Calculated properties

formula  symmetry  case  functional  remark  result
diamond cubic Si  Fd-3m, No. 227  Se–Pt defect pair (Se_Si–Pt_Si), most favourable atomic arrangement for each defect charge  r2SCAN  the spin is unsure  (1+/0) charge transition level above the VBM 0.53 eV; pressure coefficient of the energy separation from the VBM up to the (+1/0) level -3 meV/GPa; linear pressure coefficient of E_CBM − ε(+1/0) -14 meV/GPa
β-Ga2O3  C2/m  Mo on Ga's site, charge +1, spin 1, on the Ga site with 6 O at a mean 2.00 Å, about C1 symmetry, nucleus: Ga with 4 O at 1.82 to 1.87 Å, 3.4 Å from the atom with the most spin  DD-PBE0 on HSE06 geometries  -  atomic spin population (Voronoi partitioning) 0.005 electrons
clean (0001)-oriented α-Al2O3 surface  -  F atom (bonded to S; F-S 1.54 Å) of intact adsorbed SF4, adsorption density 0.73 nm⁻²  PBEsol ΔSCF on r2SCAN+rVV10 geometries  not checked against measurements; partly dissociated, with a bond stretched by over 18%; at best metastable, as a reacted form is lower; less sure, as electrons probably drifted into a level that the hole pulls down  F 1s core-level binding energy shift ΔEB referenced to F in the 1.56 Å F–S bond of the free SF4 molecule -1.34 eV
hydroxyl-covered monoclinic ZrO2(001) with a bridging OH density of 7.5 × 10¹⁴ cm⁻²  -  surface Zr atom (bonded to 6 O, and to N of the adsorbate; 1.0 Å below the adsorbate-free surface's top heavy atom) beside the adsorbed product of the step O-H* + O-Hf(C5H5)(NMe2)2* → (O)2Hf(C5H5)(NMe2)* + HNMe2 (earlier: HfCp(NMe2)3 binds at O-H and loses NMe2 as HNMe2), adsorption density 0.93 nm⁻²  HSE06 ΔSCF on r2SCAN+rVV10 geometries  its lab check passed, but had no case like this; the product may have lower forms; less sure for a transition metal in a compound  zirconium 3d5/2 core-electron binding energy shift (ΔCEBE) from the same level in the substrate -0.09 eV
α-cristobalite SiO2(101) with 4.9 single silanols per nm²  -  reaction O-SiHCl2* + H2 → O-SiH2Cl* + HCl (co-reactant's ligand exchange; following O-H* + SiHCl3 → O-SiHCl2* + HCl; the grafted Si is bonded to one O of the surface), 1.63 nm² cell  HSE06-D3(BJ)//r2SCAN+rVV10  -  slab LUMO energy relative to vacuum after the reaction step (any gaseous product removed) -1.28 eV
O-site F dopant in amorphous InGaZnO (In/Ga/Zn = 4/1/1)  -  O site with d(O–Ga) = 1.82 Å and d(O–In) = 2.11, 2.17 Å in the defect-free cell  HSE06  a learned potential made the glass; not checked against measurements; one site in one model  Fermi level, counted upwards from the conduction band minimum, at which the ion takes two electrons and parts into a neutral O vacancy and a distant ion (charge +1) 0.70 eV
Ir  Fm-3m, No. 225  decohesion at a (111) layer of aluminum atoms substituting for iridium, Γ_Al = 3.91 nm⁻² (1 per 4 primitive 2D cells), cell charge q = 0, cleaved between atomic planes spaced by 2.22 Å  RPBE on rescaled r2SCAN geometries  not checked against measurements  change in the work of rigid separation from the pure host value, per aluminum atom 0.04 eV; rigid-block cohesive strength estimated at the separation of maximum traction in r2SCAN 36.1 GPa; relative shift of the maximum traction from the pure-crystal value, estimated at the opening of maximum traction in r2SCAN -3.2 %
monoclinic HfO2  P21/c  Lu on Hf's site next to W on Hf's site, in its lowest form at each charge  DD-r2SCAN  not checked against measurements  (0/1−) charge transition level above the VBM 4.05 eV; pressure coefficient of the energy separation from the VBM up to the (0/-1) level 21 meV/GPa; linear pressure coefficient of E_CBM − ε(0/-1) -13 meV/GPa
CH3C(O)2CHC(C)O_ads on rhodium (100)  -  -  rev-vdW-DF2  this method missed its lab check  ΔEf (vs. CH4(g), H2O(g), H2(g)) 5.80 eV
gaseous AlH(vinyl)  -  name: hydrido(vinyl)aluminium  G0W0@ωB97X-D3(BJ)//ωB97X-D3(BJ)  not checked against measurements  binding energy of the occupied level numbered 7 from the HOMO, degenerate sets counted once 14.3 eV; binding energy of the occupied level numbered 8 from the HOMO, degenerate sets counted once 16.0 eV; binding energy of the occupied level numbered 9 from the HOMO, degenerate sets counted once 18.9 eV; binding energy of the occupied level numbered 10 from the HOMO, degenerate sets counted once 24.1 eV
V_O near the interface of amorphous SiO2 deposited on monolayer MoS2  -  interface 1, depth 7.5 Å into a-SiO2, 2 silicon neighbors  HSE06+D3(BJ)  one site in one model; this method missed its lab check  isotropic Si-29 hyperfine coupling constant of the atom with the largest spin density, charge state +1 -1089.6 MHz
Cu3Al  Pmmn, No. 59  vacancy–O defect pair (V_Al–O_i), axes labelled so that a is shorter than b  r2SCAN  not checked against measurements; a lower pair with a displaced host atom isn't counted; only metastable, as the same atoms are lower as a pair  E_f − E_f,min for O sites, Cu-rich limit bounded by zero native defect formation energy 0.75 eV; E_f − E_f,min for O sites, Al-rich limit bounded by zero native defect formation energy 1.42 eV; relative formation energy of O (most stable site = 0) at chemical potentials midway between the two limits 1.05 eV